First-principles data

r²SCAN+rVV10 with HSE06 band edges + a hydrogenic model with r²SCAN's band mass gives Zr on In's site in zinc-blende InSb [F-43m] (remark: an unsure finite-size correction; spin-orbit coupling matters here, and is left out; less sure for a partly filled d or f shell; this method missed its lab check) a transition level above valence band (+1/0) of 0.36 eV and a transition level below conduction band (+1/0) of 0.00 eV. r2SCAN gives the complex formed by a C-for-O substitution and a Si-for-Ga substitution in β-Ga2O3 (most favourable atomic arrangement for each defect charge) (remark: the pair may not be bound; not checked against measurements) a transition level above valence band (+1/0) of 1.94 eV, a pressure coefficient of the transition level's height above the valence band (+1/0) of -2 meV/GPa and a pressure coefficient of the transition level's depth below the conduction band (+1/0) of 47 meV/GPa. HSE06 gives a Sb-for-Ga substitution in GaInO4Zn [P2/m] (ordered cations, spin moment of 1 μB in the +1 charge state and 0 μB in the 0 charge state) (remark: one charge is never the lowest (negative U)) a transition level above valence band (+1/0) of 2.50 eV and a transition level below conduction band (+1/0) of 0.52 eV. r2SCAN gives Si on Zr's site in monoclinic ZrO2 [P21/c] (in its lowest form at each charge) (remark: not checked against measurements) a transition level above valence band (+1/0) of 0.11 eV, a pressure coefficient of the transition level's height above the valence band (+1/0) of -36 meV/GPa and a pressure coefficient of the transition level's depth below the conduction band (+1/0) of 37 meV/GPa. G0W0 from r²SCAN + r²SCAN relaxation energies predicts that a substitutional Fe atom in C [Fd-3m] (remark: less sure for a partly filled d or f shell; the host's gap may be too narrow; not converged with the cell's size; not checked against measurements) has a transition level above valence band (+1/0) of 0.73 eV and a transition level above valence band (0/-1) of 4.44 eV. r²SCAN with HSE06 band edges predicts that the Zn interstitial in B4C [Cm] (remark: a lower state may be missing; the host's gap may be too narrow) has a transition level above valence band (+2/0) of 2.32 eV, a transition level below conduction band (+2/0) of 1.47 eV, a transition level above valence band (0/-2) of 3.18 eV and a transition level below conduction band (0/-2) of 0.62 eV. G0W0 from r²SCAN + r²SCAN+rVV10 relaxation energies predicts that the C interstitial in ordered InAs0.25P0.75 [P-43m] (chemically ordered alloy) (remark: a charge may not be stable; a lower state may be missing; not converged with the cell's size; not checked against measurements) has a transition level above valence band (+2/+1) of 0.37 eV. HSE06 predicts that I on Si's site in β-MoSi2 [P6222] (remark: an unsure finite-size correction; a charge may not be stable; this method missed its lab check) has a transition level above valence band (+3/+2) of 0.30 eV, a transition level below conduction band (+3/+2) of 0.24 eV, a transition level above valence band (+2/+1) of 0.32 eV, a transition level below conduction band (+2/+1) of 0.21 eV, a transition level above valence band (+1/-1) of 0.38 eV and a transition level below conduction band (+1/-1) of 0.16 eV. r²SCAN with HSE06 band edges predicts that a P-for-O substitution in ordered Hf0.5Zr0.5O2 [P-1] (chemically ordered alloy, 2i lattice site, neighbour shell of 1 Hf, 2 Zr and 1 O with mean radius 2.20 Å) (remark: the host's gap may be too narrow; this method missed its lab check) has a transition level above valence band (+3/+1) of 2.88 eV, a transition level below conduction band (+3/+1) of 2.49 eV, a transition level above valence band (+1/-1) of 3.35 eV and a transition level below conduction band (+1/-1) of 2.03 eV. r²SCAN with HSE06 band edges predicts that the Mo interstitial in ordered Ga0.125Al0.875N [Cm] (chemically ordered alloy) (remark: a lower state may be missing; less sure for a partly filled d or f shell; a charge may not be stable; the host's gap may be too narrow) has a transition level above valence band (0/-1) of 5.10 eV, a transition level below conduction band (0/-1) of 0.13 eV, a transition level above valence band (-1/-2) of 5.14 eV and a transition level below conduction band (-1/-2) of 0.09 eV. HISS predicts that a Ni-for-Hf substitution in m-HfO2 (N↑ − N↓ equivalent to 2 μB at q = 0 and 1 μB at q = -1) (remark: the spin is unsure; this method missed its lab check) has a transition level above valence band (0/-1) of 1.60 eV and a transition level below conduction band (0/-1) of 4.97 eV. HSE06 gives a vacancy of Se beside a vacancy of Se across the layer in free-standing monolayer SnSe (puckered) (remark: the same atoms are lower as another defect; an unsure charge correction; such values missed their lab check) a transition level above valence band (-1/-2) of 1.35 eV, a transition level below conduction band (-1/-2) of 0.25 eV and a transition level relative to the vacuum level (-1/-2) of -3.42 eV. HSE06 gives Se adatom on freestanding monolayer 1T-HfSe2 (remark: the carrier is lower when delocalised; one charge is never the lowest in HSE06 (negative U); such values missed their lab check) a transition level above valence band (+2/+1) of -0.15 eV, a transition level below conduction band (+2/+1) of 1.51 eV, a transition level relative to the vacuum level (+2/+1) of -6.29 eV, a transition level above valence band (+1/0) of -0.37 eV, a transition level below conduction band (+1/0) of 1.73 eV and a transition level relative to the vacuum level (+1/0) of -6.51 eV. rev-vdW-DF2 predicts that adjacent S vacancies on opposite sides of the layer in free-standing monolayer 1T-ZrS2 (remark: a shallow level, mostly set by the cell's size; depends on the cell's size; such values missed their lab check) has a transition level above valence band (+2/+1) of 0.62 eV, a transition level below conduction band (+2/+1) of 0.52 eV and a transition level relative to the vacuum level (+2/+1) of -5.97 eV. r²SCAN+rVV10 with HSE06 band edges gives P on Mo's site in 2H-MoSe2 [P63/mmc] (remark: a less sure level; this method missed its lab check) a transition level above valence band (0/-1) of 0.51 eV and a transition level below conduction band (0/-1) of 0.88 eV. r2SCAN gives the complex formed by a substitutional B atom and the F interstitial in Ge (most favourable atomic arrangement for each defect charge) (remark: the pair may not be bound) a transition level above valence band (0/-2) of 0.43 eV, a pressure coefficient of the transition level's height above the valence band (0/-2) of -35 meV/GPa and a pressure coefficient of the transition level's depth below the conduction band (0/-2) of 82 meV/GPa.